Computed values

We ran LDA on alpha-Hf and found that its DOS within ~0.4 eV of EF is 0.948 states/eV per atom, its direction-averaged ωp is 4.138 eV, its in-plane Drude plasma frequency is 4.079 eV, its c-axis unscreened plasma energy is 4.252 eV, its bulk resistivity × MFP, directional mean is 13.72 10⁻¹⁶ Ω m² and its resistivity–mean free path product in the basal plane is 15.03 10⁻¹⁶ Ω m².